formula, case, method, remark, result
non-crystalline In-Zn oxide of metal composition In:Zn = 1:3, "Zn atom (bonded to 4 O; 3.46 Å from the defect) (the lower in coupling of 2 such) at an O vacancy holding one H (charge +1; as H on metal; the missing O was bonded to 2 In and 1 Zn; nearest metals Zn at 1.8 Å, In at 2.1 Å, Zn at 2.7 Å, In at 2.7 Å and Zn at 2.9 Å)", DFT (r2SCAN), such values missed their lab check; a learned potential made the glass; includes a lasting rearrangement of the glass, ⁶⁷Zn NQCC (C_Q) -13.9 MHz; asymmetry parameter of the nuclear quadrupole interaction 0.25
amorphous oxide with a metal composition of In:Ga:Zn = 3:1:2, "Zn atom (bonded to 4 O; 2.29 Å from the defect) at an O vacancy holding one H (charge +1; as H on metal; the missing O was bonded to 1 In and 3 Zn; nearest metals Zn at 2.0 Å, In at 2.1 Å, Zn at 2.4 Å, Zn at 2.5 Å and Zn at 3.4 Å)", HSE06 on r2SCAN geometries, such values missed their lab check; a learned potential made the glass, ⁶⁷Zn NQCC (C_Q) 36.1 MHz
non-crystalline InGaZnO4, "Zn atom (bonded to 4 O; 2.95 Å from the defect) at an O vacancy holding one H (charge +1; as H on metal; the missing O was bonded to 1 In, 1 Ga and 1 Zn; nearest metals Ga at 1.8 Å, Zn at 2.1 Å, In at 2.4 Å, Zn at 3.0 Å and Ga at 3.5 Å)", DFT (r2SCAN), such values missed their lab check; a learned potential made the glass; includes a lasting rearrangement of the glass, ⁶⁷Zn NQCC (C_Q) 17.5 MHz; asymmetry parameter of the nuclear quadrupole interaction 0.62
amorphous oxide with a metal composition of In:Ga:Zn = 1:3:6, "Zn atom (bonded to 4 O; to 3 O without the defect; 2.91 Å from the defect) at interstitial H (charge -1; as a hydroxyl; nearest metals Zn at 2.4 Å, Zn at 2.4 Å, In at 2.6 Å, Zn at 2.7 Å and Zn at 2.7 Å)", LAK on r2SCAN geometries, "such values missed their lab check; a learned potential made the glass; metals trap two of the electrons, and in HSE06 such forms are almost never as stable as charge +1", ⁶⁷Zn NQCC (C_Q) 23.7 MHz